Simulation summary

Compound; Space group; Functional; Calculated Eg [eV]
tetragonal Al3 Cu1 Ni2; #123; rev-vdW-DF2; 0.00